{"compound": "Cd3ZnO4", "space_group": "Cmmm", "method": "r²SCAN", "electron effective mass for density of states calculations [m0]": 0.17, "Nc at 300 K [cm⁻³]": 1.8e+18, "CB1–CB2 separation [eV]": 4.37, "valence-band hole effective mass [m0]": 0.87, "density-of-states mass md* for holes [m0]": 2.0, "effective DOS Nv (T = 300 K) [cm⁻³]": 6.8e+19}
{"compound": "Ca2MnO3", "space_group": "Immm, no. 71", "method": "r2SCAN+U", "electron effective mass along a [m0]": 0.47, "me* along b [m0]": 0.48, "electron effective mass along [001] [m0]": 0.52}
{"compound": "PbThTe3", "space_group": "P21/m, no. 11", "method": "r2SCAN+rVV10 shifted to the HSE06 gap", "principal refractive index at 589 nm (axis inclined 30° to c)": 4.51, "refractive index at 589 nm for light polarized at 51° to a": 4.86, "nb(589 nm)": 4.90}
{"compound": "Li3PaPu2Se6", "space_group": "C2/m", "method": "r²SCAN", "saturation magnetization [T]": 0.47, "DOS spin polarization at EF [%]": 100}
{"compound": "Li6IrO6", "space_group": "R-3, no. 148", "method": "r²SCAN", "electron effective mass for density of states calculations [m0]": 10, "Nc at 300 K [cm⁻³]": 8.2e+20, "ΔE to next CB (same spin) [eV]": 0.02, "valence-band hole effective mass [m0]": 4.2, "density-of-states mass md* for holes [m0]": 8.9, "effective DOS Nv (T = 300 K) [cm⁻³]": 6.6e+20}
{"compound": "YbNi4Tl", "space_group": "F-43m", "method": "r²SCAN", "atomic volume [Å3/atom]": 14}
{"compound": "ZnGa3ON3", "space_group": "P1, no. 1", "method": "GW (G0W0@r2SCAN)", "calculated min. direct gap [eV]": 2.92, "quasiparticle weight at the valence band maximum": 0.78, "QP renormalization factor Z_CBM": 0.82, "calculated band gap with SOC [eV]": 2.92, "calculated minimum direct band gap with spin-orbit coupling [eV]": 2.92}
{"compound": "CuInUSe3", "space_group": "Cmcm", "method": "r2SCAN+rVV10", "magnitude of the spin contribution to the uranium magnetic moment in the presence of SOC [μ_B]": 1.87}
{"compound": "VCuGe2", "space_group": "P4/nmm", "method": "r²SCAN", "average V Bader charge [e]": 0.99, "average Cu Bader charge [e]": -0.10, "average Ge Bader charge [e]": -0.44}
{"compound": "C10H8CoN2O6V2", "space_group": "P-1", "method": "r2SCAN+rVV10", "average N Bader charge [e]": -1.33, "average H Bader charge [e]": 0.10, "average Co Bader charge [e]": 1.44, "average V Bader charge [e]": 2.25, "average C Bader charge [e]": 0.21, "average O Bader charge [e]": -1.02}
{"compound": "C16H10FNOS", "space_group": "P-1, no. 2", "method": "r2SCAN+rVV10", "shortest C–H bond length [angstrom]": 1.08, "shortest C–N bond length [angstrom]": 1.16, "shortest C–O bond length [angstrom]": 1.24, "shortest C–F bond length [angstrom]": 1.35, "C–C nearest-neighbor distance [angstrom]": 1.36, "shortest C–S bond length [angstrom]": 1.71}
{"compound": "MnTa2S6", "space_group": "C2/m, no. 12", "method": "r2SCAN+rVV10", "Mn 3d electron count per atom (filled states)": 5.4, "VBM-referenced center of mass of the occupied Mn 3d partial DOS [eV]": -3.16, "Ta 5d electron count per atom (filled states)": 3.7, "S 3p electron count per atom (filled states)": 4.5, "VBM-referenced center of mass of the occupied S 3p partial DOS [eV]": -3.37}
{"compound": "TmNiGe3", "space_group": "Cmmm, no. 65", "method": "r²SCAN", "avg. Im ε_inter for λ from 800 to 2500 nm": 26}
{"compound": "NaTlHfF6", "space_group": "P-31c, no. 163", "method": "r²SCAN", "Vzz(Na) [×10²¹ V/m²]": 0.41, "Na quadrupolar asymmetry parameter ηQ": 0.00, "absolute value of eQV_zz/h at the sodium nucleus [MHz]": 1.02, "position of the highest-frequency peak in the sodium NQR spectrum [MHz]": 0.512, "Vzz(Tl) [×10²¹ V/m²]": -1.58, "Tl quadrupolar asymmetry parameter ηQ": 0.00}
{"compound": "Cu2PtS4", "space_group": "Imma, no. 74", "method": "HSE06", "calculated band gap with SOC [eV]": 0.00}
{"compound": "Na2CrCl4", "space_group": "P21/c, no. 14", "method": "r2SCAN+U shifted to the HSE06 gap", "direct absorption onset at α = 1 μm⁻¹ [eV]": 3.54, "calculated absorption onset relative to the band gap [eV]": 0.05, "direct absorption onset at α = 10 μm⁻¹ [eV]": 6.04, "589 nm absorption coefficient due to k-conserving transitions [per μm]": 0.00, "ideal solar cell efficiency η (thickness L = 0.5 μm, direct absorption) [%]": 0.9}
{"compound": "SrCaRh2Zn", "space_group": "Imm2, no. 44", "method": "r²SCAN", "atomic volume [Å3/atom]": 21}
{"compound": "Y3Cu4Ag2", "space_group": "C2/m, no. 12", "method": "r²SCAN", "Y 4d electron count per atom (filled states)": 2.2, "centre of gravity of the occupied Y 4d states with respect to the Fermi energy [eV]": -2.22, "Cu 3d electron count per atom (filled states)": 9.7, "centre of gravity of the occupied Cu 3d states with respect to the Fermi energy [eV]": -3.09, "Ag 4d electron count per atom (filled states)": 9.8, "centre of gravity of the occupied Ag 4d states with respect to the Fermi energy [eV]": -5.47}
{"compound": "Y2CoAl3", "space_group": "R-3m", "method": "r²SCAN", "shear modulus G [GPa]": 61.3, "Young's modulus E [GPa]": 149, "transverse contraction ratio": 0.21, "density [g/cm3]": 4.63, "bulk modulus B [GPa]": 85.9, "universal elastic anisotropy index": 0.00}
{"compound": "KAuNpS3", "space_group": "Cmcm, no. 63", "method": "r2SCAN+rVV10 shifted to the HSE06 gap", "n(0)": 2.53, "electronic dielectric constant": 6.39, "index of refraction at 589 nm": 2.96, "birefringence Δn at long wavelengths": 0.421, "589 nm birefringence": 0.878, "direct absorption onset at α = 1 μm⁻¹ [eV]": 2.05}
{"compound": "Ag3SnSe3", "space_group": "R-3, no. 148", "method": "r²SCAN", "bulk modulus B [GPa]": 40}
{"compound": "NiRuSi2", "space_group": "P21, no. 4", "method": "r²SCAN", "46 component of the elastic stiffness tensor in Voigt notation [GPa]": -13.1}
{"compound": "Sc4Ir2ZnGa", "space_group": "R-3m, no. 166", "method": "r²SCAN", "R(450 nm) [%]": 37, "R(550 nm) [%]": 31, "R(633 nm) [%]": 41, "R(650 nm) [%]": 44}
{"compound": "Co2N", "space_group": "Cmmm, no. 65", "method": "r²SCAN", "ħω_p [eV]": 0.93, "square root of the mean-square Fermi velocity [×10⁵ m/s]": 1.17, "bulk resistivity × electron mean free path [×10⁻¹⁶ Ω m²]": 75.2, "lowest plasma frequency ωp [eV]": 0.80, "highest plasma frequency ωp in any direction [eV]": 1.03, "electrical resistivity times electron mean free path (ρ·λ) for transport along the best axis [×10⁻¹⁶ Ω m²]": 65.0}